DFT results

Task: estimate the LAK on r²SCAN geometries result for a Zn atom (bonded to 5 O; 2.42 Å from the defect) at an O vacancy holding one H (charge -1; as H on metal; the missing O was bonded to 1 Ga and 3 Zn; nearest metals Zn at 1.7 Å, Ga at 1.9 Å, Zn at 1.9 Å, Zn at 2.0 Å and Zn at 3.5 Å) in amorphous ternary oxide containing gallium and zinc in a mole ratio of 1 to 2 (remark: such values missed their lab check; a learned potential made the glass; it may ionize in a larger cell; metals trap two of the electrons, and in HSE06 such forms are almost never as stable as charge +1).
Answer: ⁶⁷Zn NQCC (C_Q) 15.5 MHz

Q: What does LAK on r²SCAN geometries give for a Zn atom (bonded to 4 O; 3.89 Å from the defect) at an O vacancy (charge 0; the missing O was bonded to 2 Ga and 2 Zn; nearest metals Zn at 1.6 Å, Zn at 1.6 Å, Ga at 1.9 Å, Ga at 2.5 Å and Ga at 3.5 Å) in amorphous ternary oxide containing gallium and zinc in a mole ratio of 2 to 1 (remark: such values missed their lab check; a learned potential made the glass)?
A: The ⁶⁷Zn NQCC (C_Q) is 19.1 MHz.

Task: estimate the HSE06 on r²SCAN geometries result for a Zn atom (bonded to 4 O; 3.94 Å from the defect) at an O vacancy with one H 2.3 Å away (charge -1; as H on metal; the missing O was bonded to 1 In and 3 Zn; the metals nearest to the vacant site are In at 1.9 Å, Zn at 2.0 Å, Zn at 2.2 Å, Zn at 2.2 Å and In at 3.0 Å) in amorphous ternary oxide containing indium and zinc in a mole ratio of 1 to 1 (remark: such values missed their lab check; a learned potential made the glass; it may ionize in a larger cell; metals trap two of the electrons, and in HSE06 such forms are almost never as stable as charge +1).
Answer: ⁶⁷Zn NQCC (C_Q) 11.8 MHz

Task: estimate the LAK on r²SCAN geometries result for a Zn atom (bonded to 4 O and 1 H; to 4 O without the defect; 2.09 Å from the defect) at interstitial H (charge -1; as H on metal; nearest metals Ga at 1.6 Å, Zn at 2.1 Å, Ga at 2.9 Å, Zn at 3.0 Å and Zn at 3.3 Å) in amorphous ternary oxide containing gallium and zinc in a mole ratio of 1 to 1 (remark: such values missed their lab check; a learned potential made the glass; usually not the lowest form at this charge).
Answer: ⁶⁷Zn NQCC (C_Q) -21.7 MHz

Task: estimate the HSE06 on r²SCAN geometries result for a Zn atom (bonded to 4 O; 2.48 Å from the defect) at an O vacancy holding two H (charge +2; as one H on metal and a hydroxyl; the missing O was bonded to 3 In and 1 Zn; nearest metals In at 2.0 Å, Zn at 2.3 Å, In at 2.4 Å, In at 2.8 Å and Zn at 2.8 Å) in amorphous phase of In-Ga-Zn-O with 2:1:3 cation stoichiometry (remark: such values missed their lab check; a learned potential made the glass).
Answer: ⁶⁷Zn NQCC (C_Q) 18.4 MHz

Task: estimate the LAK on r²SCAN geometries result for a Zn atom (bonded to 4 O; to 5 O without the defect; 2.50 Å from the defect) at an O vacancy (charge 0; the missing O was bonded to 3 In and 2 Zn; nearest metals In at 1.5 Å, In at 2.3 Å, In at 2.4 Å, Zn at 2.4 Å and Zn at 2.5 Å) in amorphous phase of In-Ga-Zn-O with 4:1:1 cation stoichiometry (remark: such values missed their lab check; a learned potential made the glass).
Answer: ⁶⁷Zn NQCC (C_Q) 16.4 MHz

Task: estimate the LAK on r²SCAN geometries result for a Zn atom (bonded to 3 O; 3.20 Å from the defect) at an O vacancy holding one H (charge -1; as H on metal; the missing O was bonded to 1 In and 3 Zn; nearest metals Zn at 1.9 Å, Zn at 2.1 Å, In at 2.3 Å, Zn at 2.4 Å and Zn at 2.8 Å) in amorphous In-Zn oxide (In:Zn = 1:2) (remark: such values missed their lab check; a learned potential made the glass; it may ionize in a larger cell; metals trap two of the electrons, and in HSE06 such forms are almost never as stable as charge +1).
Answer: ⁶⁷Zn NQCC (C_Q) 53.0 MHz

Q: What does HSE06 on r²SCAN geometries give for a Zn atom (bonded to 4 O at 1.91 to 2.03 Å) (the 2nd highest in coupling of 3 such) in amorphous ternary oxide containing indium and zinc in a mole ratio of 1 to 5 (defect-free quenched configuration #4) (remark: such values missed their lab check; a learned potential made the glass)?
A: The ⁶⁷Zn NQCC (C_Q) is -18.6 MHz.